DFT results

Calculations on BaGeAs2O8 (C2/m) (-3% biaxial strain in the (001) plane, other dimensions held) with DFT-PBEsol yield an ε_s of 10.3. Calculations on BaTa2O6 (P-31m) (-1.5% biaxial strain in the (11-20) plane) with DFT (r2SCAN) yield an ε_s of 14.9. Experimentally, BaTa2O6 (phase not stated) has a static permittivity of 22 (film, sputtered). With DFT-PBEsol, we obtain for alpha-Mg2C3 an ε_s of 10.7. With DFT (r2SCAN), we obtain for trigonal LaCoPoO6 (P312) (+4.5% equibiaxial strain in (0001)) (remark: doubtful) an ε_s of 17.8. Calculations on CsCl-type NH4Cl (P-43m) with DFT (r2SCAN) yield an ε_s of 6.6. In experiments on NH4Cl (solid, Pm-3m), the static permittivity is 7 (298 K). With DFT-PBEsol, we obtain for A-type La2O3 (+1.5% strain applied along the [11-20] axis) an ε_s of 27.1. Experiment gives unstrained La2O3 (P-3m1) a static permittivity of 30 (approximate value). With DFT-PBEsol, we obtain for MgSeO4 (I-4) (+1.5% biaxial strain in the (001) plane, other dimensions held) an ε_s of 3.7. With DFT (r2SCAN), we obtain for tetragonal KNaOsO4 (I-4) an ε_s of 4.7. With DFT-PBEsol, we obtain for tetragonal Mg4GeSe5 (I4/m) (+1.5% equibiaxial strain in (001)) (remark: doubtful: two programs disagree under PBEsol) an ε_s of 57.9. With DFT-PBEsol, we obtain for orthorhombic Fr2S3 (Cmc21) an ε_s of 8.2. Calculations on rhombohedral In2Al5As4P3 (R3m) (-1% equibiaxial strain in (0001)) with DFT-PBEsol (remark: doubtful) yield an ε_s of 12.0. With DFT (r2SCAN), we obtain for monoclinic Be2ZnSe3 (Cc) an ε_s of 8.3. With DFT-PBEsol, we obtain for tetragonal BaZrO3 (I4/mcm) (+1.5% shear, axes [110] and [001]) an ε_s of 55.0. When unstrained BaZrO3 (perovskite, Pm-3m) is measured, the static permittivity is 40 (ceramic). With DFT (r2SCAN), we obtain for rhombohedral Rb3Sc2AlSb3H3 (R3) an ε_s of 9.5. With DFT-PBEsol, we obtain for ScSbO4 (Cmmm) an ε_s of 14.5. With DFT-PBEsol, we obtain for monoclinic Ba6Se3TeS2 (C2/m) (-3% equibiaxial strain in (001)) an ε_s of 14.7. Calculations on tetragonal Li3TaO4 (I-42m) (lattice fixed to that of Li3VO4) with GAM yield an ε_s of 6.0. Calculations on orthorhombic CaLuNO (Pmma) with r2SCAN+D4 yield an ε_s of 15.2. Calculations on CsRbAu2Cl2F4 (Cm) with DFT (r2SCAN) yield an ε_s of 4.9. With DFT-PBEsol, we obtain for orthorhombic BeZn4SeTe4 (Imm2) (+1% equibiaxial strain in (100)) (remark: doubtful) an ε_s of 11.0. Calculations on monoclinic ScGaBi2S6 (Pm) with DFT-PBEsol (remark: doubtful) yield an ε_s of 37.0. Calculations on Na2LiRhH6 (P-3m1) with DFT-PBEsol yield an ε_s of 6.8. Calculations on trigonal CsCdGaCl6 (P312) with DFT (r2SCAN) yield an ε_s of 6.7. Calculations on orthorhombic Mg4Bi6O13 (Amm2) with DFT-PBEsol yield an ε_s of 48.4.